| crystal | symmetry | system | method | remark | result |
|---|---|---|---|---|---|
| reaction cod* → cyclo[CCH2CH2CHCHCH2CH2CH]* + H* on Ru(0001) | - | cod: 1,5-cyclooctadiene | harmonic transition-state theory on optB88-vdW//rev-vdW-DF2 | the same calculation in rev-vdW-DF2 missed its lab check on barriers | log10(k_1/s⁻¹), forward step, T = 200 °C 12.0; log10(k_1/s⁻¹), forward step, T = 300 °C 12.2; log10(k_1/s⁻¹), forward step, T = 400 °C 12.4; log10(k_rev/s⁻¹) at 300 °C, per site at unit coverages 8.0; log₁₀ of the surface reaction probability per collision from the gas phase at 300 °C 0.0 |
| 4H-SiC | P6_3mc | point defect Pt_{C}, 4H polytype, quasi-cubic (k) C site, charge +2, no free-carrier scattering, averaged over directions | HSE06 (partly with r2SCAN force constants) + T-matrix and Boltzmann transport | the same calculation in r2SCAN missed its lab check on dopants that give free carriers; the defect's scattering is probably a little low; from a small supercell, whose images affect the defect strongly | critical defect concentration for a 10% drop in κ_L at 300 K 1.3e+18 per cm³; critical defect concentration for a 50% drop in κ_L at 300 K 2.4e+19 per cm³ |
| bare monoclinic-phase ZrO2 (-111) substrate | - | O atom (bonded to C, and to Zr of the surface; accepting an H bond from O) of intact adsorbed acetylacetone (enol), coverage 0.75 per nm² | HSE06 ΔSCF on r2SCAN+rVV10 geometries | its lab check passed, but had no case like this; at best metastable, as a reacted form is lower | BE(O 1s) relative to E_vac of the surface prior to adsorption (single-line experimental calibration) 535.88 eV; O 1s chemical shift referenced to the substrate's own O 1s line 0.70 eV |
| solid Os(C7H10)(C6H6) (C7H10 has SMILES CC1=CCCC=C1) | - | molecular crystal, space group P212121, 4 formula units per primitive cell, hypothetical packing copied from the Ru analogue | r2SCAN+rVV10//rev-vdW-DF2 | the same calculation in rev-vdW-DF2 missed its lab check on differences between like compounds | static sublimation energy without vibrational contributions 107.8 kJ mol⁻¹; sublimation enthalpy at 298 K from the static energy with a −2RT correction 102.9 kJ mol⁻¹ |
| hexagonal ZnO | P6_3mc | 1/6⟨2-203⟩ Frank–Shockley partial, Burgers vector 1/6⟨2-203⟩, line along ⟨11-20⟩, fault plane (0001), lowest core structure found, dipole array with cores 13 Å apart | r2SCAN | not checked against measurements | lower end of the bond-angle range at the O core 83 °; widest bond angle at the oxygen core 136 °; minimum Voronoi atomic volume deviation from the bulk value in the O dislocation core -8.2 %; max. ΔV/V_bulk of the atomic Voronoi cells at the O core 13.6 % |
| one Y atom on free-standing pristine monolayer InSe | - | where it lands, in a periodic sheet of 64 atoms | HSE06+rVV10 on r2SCAN+rVV10 geometries | - | HOMO energy referenced to vacuum at the atom-bearing face -4.68 eV; bottom empty electronic level, measured from the vacuum level on the side where the atom sits -3.95 eV |
| orthorhombic NiSi | Pnma | free-standing (001) slab, 0.84 nm thick,, 12 atomic layers, both faces Si-terminated and cut 0.59 Å above the next Ni layer, with 5.9 N atoms/nm² adsorbed in an ordered layer on the top face | RPBE on rescaled r2SCAN geometries | this method missed its lab check on elements' work functions | electron work function W, mean of the top and bottom sides 4.64 eV |
| gaseous MoCl2(NCMe) | - | name: (acetonitrile)dichloromolybdenum | r2SCAN-D4//ωB97X-D3(BJ) | not checked against measurements | IP_vert 8.26 eV; IP_ad (cation rearranges during geometry optimization) 7.55 eV; EA_v 1.20 eV |
| gaseous CoMe(CO)3⁺ | - | doublet, cation of: tricarbonyl(methyl)cobalt | ωB97X-D3(BJ) | - | zero point energy (ZPE) 1.671 eV |
| amorphous Ga-Zn-O with Ga:Zn = 1:2 | - | Zn atom (neighbours O at 1.94, 1.95, 2.01 and 2.09 Å; nearest metal Zn at 2.85 Å; 4.9 Å from the defect) at an O vacancy (charge +1; the missing O was bonded to 1 Ga and 2 Zn; nearest metals Ga at 1.9 Å, Zn at 2.2 Å, Zn at 2.3 Å, Zn at 3.3 Å and Zn at 3.4 Å) | LAK on r2SCAN geometries | a learned potential made the glass; this form is never the stable one in HSE06 | s-orbital spin population in the atom's PAW sphere 0.003 electrons; p component of the local spin magnetization in the PAW sphere 0.003 electrons; d spin density integrated over the atom's PAW sphere 0.002 electrons |
| hexagonal LuCd2 | P6/mmm | - | r2SCAN | not checked against measurements; the lattice has imaginary phonons at 295 K in one or more functionals | Lu s-orbital share of the PDOS at E_F 3 %; Lu p contribution to the projected density of states at the Fermi level 4 %; percentage Lu d character of the projected density of states at the Fermi level 69 %; Cd s-orbital share of the PDOS at E_F 3 %; Cd p contribution to the projected density of states at the Fermi level 19 %; percentage Cd d character of the projected density of states at the Fermi level 2 % |
| SiO2 glass | - | reaction Si-O + H2S → Si-SH + H-O of one molecule with one Si-O bond, at the bond with the lowest transition state found | r2SCAN+rVV10 | barely checked against measurements; a learned potential made the glass; probably about 0.2 eV too low, to judge by coupled cluster on molecules | activation energy relative to the molecule's lowest-energy state next to the bond 1.41 eV |
| w-Al0.83Sc0.17N with 6.25% O on the anion sublattice and 2.08% compensating vacancies on the cation sublattice | - | stress-free, one quasi-random Al39Sc8N45O3 cell, single domain | LDA | not checked against measurements | stiffness coefficient C11 331 GPa; stiffness coefficient C12 146 GPa; stiffness coefficient C13 127 GPa; stiffness coefficient C33 250 GPa; stiffness coefficient C44 102 GPa |
| amorphous Al2O3 with 7.2 OH per nm² | - | pivalic acid adsorbed, 1.11 nm² cell | optB88-vdW//r2SCAN+rVV10 | not checked against measurements; includes a surface proton's move; one patch of a glass that a learned potential made; the slab has a lower form | adsorption energy for molecular (undissociated) adsorption, negative if favourable -1.57 eV |
| the reaction CHNH* → HCN* + H* on Si-terminated hexagonal MoSi2(10-11) | - | - | harmonic transition-state theory on RPBE//rev-vdW-DF2 | - | log10(k_1/s⁻¹), forward step, T = 200 °C 2.0; log10(k_1/s⁻¹), forward step, T = 300 °C 4.0; log10(k_1/s⁻¹), forward step, T = 400 °C 5.4; log10(k_rev/s⁻¹) at 300 °C, per site at unit coverages 4.5 |
| hexagonal GaN | P6_3mc | wurtzite structure, under a constant hydrostatic tension of 2 GPa, in shear on (0001) along [1-100], other stresses relaxed, stress and strain counted from the hydrostatic state | r2SCAN | - | d_min(Ga–N) at peak stress (neighbor pairs of the unstrained lattice) 1.9 Å; maximum Ga–N bond length at peak stress (bonds as defined in the unstrained crystal) 2.10 Å |
| near-interface Cu_Ga in an a-Al2O3/a-InGaZnO4 stack | - | 1.9 Å into the amorphous InGaZnO4 from interface 1 | TASK | one site in one model; shallow levels aren't counted; includes a wider rearrangement of the stack; its depth differs with its charge | stable charge state at the a-InGaZnO4 VBM 2 e; stable charge q with the Fermi energy at the amorphous InGaZnO4 conduction-band edge -1 e |
| one N atom replacing one O atom in amorphous In-Ga-Zn oxide (In:Ga:Zn atomic ratio 1:3:2) | - | at an O site originally bonded to Ga at 1.82 Å, Ga at 1.88 Å, Zn at 1.94 Å | HSE06 | a learned potential made the glass; not checked against measurements, and a related check on crystals missed; the RPA puts such levels lower in energy; one site in one model | (1-/1+) CTL below the CBM 1.17 eV |
| Al2O3-on-Al0.25Ga0.75N heterostructure with (0001) substrate orientation | - | N atom (bonded to 1 H at 1.02 Å, 1 Al at 1.91 Å and 2 Ga at 1.96 to 1.97 Å; 1.1 Å into the Al0.25Ga0.75N from the interface at the N face (000-1) of Al0.25Ga0.75N) in a stack | PBEsol ΔSCF on HSE06 geometries | atoms' shifts narrowly missed their lab check; one small model of the interface; the glass has partly ordered | core-level shift (CLS) of N 1s from its mean binding energy at interior sites of the Al0.25Ga0.75N 0.77 eV; initial-state (IS) term of the N 1s core-level shift (CLS) with the mean line inside the Al0.25Ga0.75N set to zero 0.22 eV; N 1s final-state shift vs. the mean BE inside the Al0.25Ga0.75N layer 0.55 eV |
| S_Ni substitutional defect 4.4 Å beneath the Ni-terminated (100) surface of δ-Ni2Si | - | axes b < a < c | rev-vdW-DF2 | - | vertical position of S above the clean surface's outermost atoms -3.82 Å; S offset from the lattice site 0.61 Å; minimum S–Ni interatomic distance 2.22 Å; minimum S–Si interatomic distance 2.52 Å; atoms-in-molecules (AIM) charge of sulfur -0.64 e; largest shift in a host atom's position 0.43 Å |
| a-In–Ga–Zn–O with cation ratio In:Ga:Zn = 4:2:3 | - | H atom (neighbours Zn at 1.58 Å (which has 3 O), Ga at 1.76 Å (4 O); nearest O at 2.35 and 2.44 Å) at an O vacancy holding one H (charge -1; as H on metal; the missing O was bonded to 1 In, 1 Ga and 2 Zn; nearest metals Zn at 1.6 Å, In at 2.0 Å, In at 2.2 Å, Zn at 2.3 Å and Ga at 3.0 Å) | HSE06 on r2SCAN geometries | such values missed their lab check, which had only other elements; a learned potential made the glass; it may ionize in a larger cell; metals trap two of the electrons, and in HSE06 such forms are almost never as stable as charge +1 | ²H quadrupole coupling C_Q (eQV_zz/h) 0.091 MHz; η (EFG) 0.21 |
| silicon (100) surface, initially bare with p(2×2) buckled dimers, with 6.8 × 10¹⁴ Br atoms/cm² adsorbed | - | removal of one surface atom as SiBr(g), 1.18 nm² cell | RPBE//r2SCAN+rVV10 | not checked against measurements; an upper bound | E_removal (easiest site found, any ligands from the surface) 4.84 eV |
| reaction CH* → C* + H* on Mo/N-terminated β-Mo2N(001) | - | - | optB88-vdW//rev-vdW-DF2 | the same calculation in rev-vdW-DF2 missed its lab check | E_a from the adsorbed reactant 0.57 eV |
| Re(NH2)(g) + e⁻ → Re(g) + NH2⁻(g) | - | - | r2SCAN-D4//ωB97X-D3(BJ) | not checked against measurements | thermochemical threshold E_th(0 K) 2.32 eV |